Computed values

formula  system  theory  remark  result
Zr(NEtMe)4 adsorbed on 4H-SiC(0001), with one H on each top Si atom  adsorbed without dissociation, 0.64/nm²  RPBE-D3//r²SCAN+rVV10  not checked against measurements  adsorption energy, defined as E(adsorbate/surface) − E(surface) − E(free adsorbate) -0.64 eV
acetic acid adsorbed on GaN(10-10), with one F on each top Ga and one H on each top N  adsorbed without dissociation, 1.01/nm²  HSE06-D3//r²SCAN+rVV10  not checked against measurements  adsorption energy, defined as E(adsorbate/surface) − E(surface) − E(free adsorbate) -0.95 eV
SiH$_{4}$ adsorbed on (112)-oriented, Si-terminated tetragonal MoSi$_{2}$ after prior adsorption of 8.1 Cl atoms/nm²  surface cell area 1.24 nm²  rev-vdW-DF2  this method missed its lab check on clean surfaces; the surface itself rearranges; the layer has a lower arrangement that the search missed; may include a further rebuilding of the surface  energy of adsorption (negative = exothermic) -0.25 eV; adsorption energy relative to that on the clean surface (positive = destabilized) -0.02 eV
H2O adsorbed on Ir(111) precovered with 1.9 (MeCp) per nm²  1.61 nm² cell  r²SCAN+rVV10//rev-vdW-DF2  the same calculation in rev-vdW-DF2 missed its lab check on clean surfaces  energy of adsorption (negative = exothermic) -0.50 eV